With optPBE-vdW, we obtain for the (1 1 0) Pd₈Zn₂Sb surface (space group C2/m, #12) (11.6 Å thick film) (remark: doubtful: it includes the strain energy of another functional's geometry) a surface energy of 1.5 J/m². Calculations on the (0 1 0) MgCd₂SSe₂ surface (space group Cmc2₁, #36) (7.3 Å thick film) with HISS (remark: doubtful: it includes the strain energy of another functional's geometry) yield a surface energy of 0.4 J/m². Calculations on the (100) surface of In4GaP2As3 (space group C2) (14.0 Å film) with DFT (PBEsol) yield a surface energy of 0.8 J/m². With SCAN+rVV10, we obtain for the (1 0 0) BaRu₂O₆ surface (space group Pbam, #55) (12.0 Å thick film) (remark: doubtful: it includes the strain energy of another functional's geometry) a surface energy of 1.0 J/m². With hybrid DFT (HSE06), we obtain for the (0001) Ti₄Al₃ surface (space group P6₃/m, #176) (9.0 Å thick film) (remark: doubtful: it includes the strain energy of another functional's geometry) a surface energy of 1.9 J/m². Calculations on the (1 0 0) CaRuSn surface (space group P4/nmm, #129) (11.3 Å thick film) with BLYP (remark: doubtful: it includes the strain energy of another functional's geometry) yield a surface energy of 0.8 J/m². Calculations on the (1 0 0) CoNiInSb surface (space group P2₁, #4) (19.4 Å thick film) with hybrid DFT (HSE06) (remark: doubtful: it includes the strain energy of another functional's geometry) yield a surface energy of 0.7 J/m². With DFT (r2SCAN), we obtain for the (1 0 0) Ni₆SnTe₂ surface (space group I4mm, #107) (7.5 Å thick film) a surface energy of 1.2 J/m². Calculations on the (0001) AuAl surface (space group P6₃/mcm, #193) (4.8 Å thick film) with vdW-DF2 (remark: doubtful: it includes the strain energy of another functional's geometry) yield a surface energy of 0.4 J/m². Calculations on the (1 0 0) Au₄Cu₃ surface (space group I4/mmm, #139) (4.4 Å thick film) with DFT (PBEsol) yield a surface energy of 1.5 J/m². With DFT (r2SCAN), we obtain for the (112̄0) ordered Cd₀.₂₅Hg₀.₇₅S₀.₅Te₀.₅ surface (space group R3m, #160) (8.7 Å thick film) a surface energy of 0.1 J/m². Calculations on the (0 1 0) ordered Mg₀.₅Zn₀.₅Te surface (space group Pna2₁, #33) (17.7 Å thick film) with r2SCAN+D3(BJ)-ATM yield a surface energy of 0.4 J/m². With hybrid DFT (HSE06), we obtain for the (112̄0) Sc₄PtNi₂Au surface (space group R3̄m, #166) (11.4 Å thick film) (remark: doubtful: it includes the strain energy of another functional's geometry) a surface energy of 1.3 J/m². Calculations on the (0 1 0) TiCo₂NiSi₂ surface (space group P2₁/m, #11) (5.4 Å thick film) with MACE-MPA-0 (machine-learned potential) yield a surface energy of 2.3 J/m². Calculations on the (0 1 0) Cs₂BaI₄ surface (space group C2/m, #12) (10.2 Å thick film) with hybrid DFT (HSE06) yield a surface energy of 0.2 J/m². Calculations on the (001) surface of Ni4Al (space group Imma) (5.9 Å film) with DFT (r2SCAN) yield a surface energy of 2.3 J/m². With PBEsol+D3(BJ), we obtain for the (100) surface of Pb2AuI7 (space group P-1) (12.9 Å film) (remark: doubtful: it includes the strain energy of another functional's geometry) a surface energy of 0.3 J/m². Calculations on the (1 0 0) NbW₄Mo₂ surface (space group Fmm2, #42) (7.9 Å thick film) with HISS (remark: doubtful: it includes the strain energy of another functional's geometry) yield a surface energy of 4.2 J/m². With hybrid DFT (HSE06), we obtain for the (112̄0) VHfNbC₃ surface (space group P3m1, #156) (6.2 Å thick film) (remark: doubtful: it includes the strain energy of another functional's geometry) a surface energy of 3.3 J/m². With hybrid DFT (HSE06), we obtain for the (0 0 1) Ti₂Cr₂C₃ surface (space group C2/m, #12) (4.8 Å thick film) (remark: doubtful: it includes the strain energy of another functional's geometry) a surface energy of 2.4 J/m². With DFT (r2SCAN), we obtain for the (1 0 0) Ti₂Fe surface (space group I4/mmm, #139) (8.9 Å thick film) (remark: doubtful) a surface energy of 2.1 J/m². Calculations on the (101̄0) U₂Co₃Si surface (space group P6₃/mmc, #194) (4.4 Å thick film) with DFT (PBEsol) (remark: doubtful) yield a surface energy of 2.5 J/m². Calculations on the (1 1 0) TiIrZn₂ surface (space group F4̄3m, #216) (12.9 Å thick film) with PET-MAD-S 1.6 (machine-learned potential) (remark: doubtful: the cells may differ in a second way, such as a distortion that only some of them made, so their differences needn't come from the stated change) yield a surface energy of 1.7 J/m². Calculations on the (1 0 0) Hf₂Ni₂Sn surface (space group P4₂/mnm, #136) (10.5 Å thick film) with DFT (PBEsol) yield a surface energy of 2.1 J/m².